Calculated properties

Task: estimate the DFT (PBEsol) result for BaZrP2O8 in P-3m1.
Answer: formation energy per atom -2.91 eV atom⁻¹

Task: estimate the PET-OMAD-S (machine-learned potential) result for Si6CSn3Ge2 in C2.
Answer: formation energy per atom 0.21 eV atom⁻¹

Q: What does r2SCAN meta-GGA give for InSbS2 in P4/mmm?
A: The formation energy per atom is -0.22 eV atom⁻¹.

Task: estimate the HSE06 hybrid DFT result for MoNiAs in P-62m (remark: doubtful: it includes the strain energy of another functional's geometry).
Answer: formation energy per atom -0.26 eV atom⁻¹

Task: estimate the r2SCAN+D4 result for LaOI in P4/nmm (remark: doubtful: it includes the strain energy of another functional's geometry).
Answer: formation energy per atom -3.27 eV atom⁻¹

Q: What does r2SCAN meta-GGA give for SiO2 in Ibam?
A: The formation energy per atom is -3.02 eV atom⁻¹.
As measured, SiO2 (alpha, P3121) has a formation enthalpy of -910.94 kJ/mol (298 K).

Task: estimate the HSE06 hybrid DFT result for Al2ZnGeO6 in R3.
Answer: formation energy per atom -2.37 eV atom⁻¹

Task: estimate the DFT (PBEsol) result for Zn3STe2 in C222.
Answer: formation energy per atom -0.36 eV atom⁻¹

Q: What does revTPSS give for ordered Sr0.5Ca0.5O in P4/mmm (1 + 1 superlattice)?
A: The formation energy per atom is -2.84 eV atom⁻¹.

Task: estimate the DFT (PBEsol) result for GdAuF6 in R-3.
Answer: formation energy per atom -2.37 eV atom⁻¹

Q: What does PET-OMat-S (machine-learned potential) give for Al3BP3Sb in Pmm2?
A: The formation energy per atom is -0.22 eV atom⁻¹.

Task: estimate the SevenNet-l3i5 (machine-learned potential) result for LaY2Al9 in R-3m.
Answer: formation energy per atom -0.43 eV atom⁻¹

Q: What does r2SCAN meta-GGA give for Ca2Ag3La in P4/mmm?
A: The formation energy per atom is -0.27 eV atom⁻¹.

Task: estimate the DFT (PBEsol) result for CaPdTe in P-6m2.
Answer: formation energy per atom -1.07 eV atom⁻¹

Task: estimate the LAK result for Hf6SeS5 in P-62m (remark: doubtful: it includes the strain energy of another functional's geometry).
Answer: formation energy per atom -1.33 eV atom⁻¹

Task: estimate the HSE06 hybrid DFT result for CaZrTi2O7 in C2 (remark: doubtful: it includes the strain energy of another functional's geometry).
Answer: formation energy per atom -3.33 eV atom⁻¹
In the lab, CaZrTi2O7 (zirconolite, C2/c) shows a formation enthalpy of -3713.8 kJ/mol (298.15 K, oxide melt solution calorimetry).

Task: estimate the DFT-LDA result for Ti4Co3Cu in Pmmm (remark: doubtful: it includes the strain energy of another functional's geometry).
Answer: formation energy per atom -0.30 eV atom⁻¹

Q: What does r2SCAN+D4 give for RbK4CuO2Se in P4/mmm?
A: The formation energy per atom is -1.23 eV atom⁻¹.

Task: estimate the DFT (PBEsol) result for ordered Cs1.5Li1.5As in R-3m.
Answer: formation energy per atom -0.49 eV atom⁻¹

Task: estimate the PET-OMAD-S (machine-learned potential) result for BaMg4Ge3 in P4/mmm.
Answer: formation energy per atom -0.42 eV atom⁻¹

Q: What does r2SCAN+rVV10 give for Ru3NiAl4 in Pmmm (remark: doubtful: it includes the strain energy of another functional's geometry)?
A: The formation energy per atom is -0.76 eV atom⁻¹.

Q: What does TM give for LaHfTaO6 in P4_2nm (remark: doubtful: it includes the strain energy of another functional's geometry)?
A: The formation energy per atom is -3.28 eV atom⁻¹.

Q: What does mBEEF give for Ag2Al2Se2TeS in P1?
A: The formation energy per atom is -0.69 eV atom⁻¹.

Task: estimate the DFT-LDA result for RbCs4AuP2 in R-3m.
Answer: formation energy per atom -0.41 eV atom⁻¹

Q: What does r2SCAN meta-GGA give for Ga2Te2Se in I4_1md?
A: The formation energy per atom is -0.45 eV atom⁻¹.

Task: estimate the r2SCAN+rVV10 result for ScCu3 in P6_3/mmc.
Answer: formation energy per atom -0.16 eV atom⁻¹

Q: What does MACE-MPA-0 (machine-learned potential) give for Ca2LaNbO6 in R3?
A: The formation energy per atom is -3.19 eV atom⁻¹.

Task: estimate the r2SCAN+rVV10 result for ZrHfSe2Te2 in P2/m.
Answer: formation energy per atom -1.28 eV atom⁻¹

Task: estimate the SevenNet-l3i5 (machine-learned potential) result for SnSTe in C2/m (remark: doubtful: it includes the strain energy of another functional's geometry).
Answer: formation energy per atom -0.19 eV atom⁻¹

Task: estimate the r2SCAN meta-GGA result for HgAlSeI in P3m1.
Answer: formation energy per atom -0.67 eV atom⁻¹

Task: estimate the DFT-LDA result for ordered Ba0.5Ca0.5CuP in P-3m1 (remark: doubtful: it includes the strain energy of another functional's geometry).
Answer: formation energy per atom -0.85 eV atom⁻¹

Q: What does rVV10 give for ZrSn2Se6 in C2/m?
A: The formation energy per atom is -0.60 eV atom⁻¹.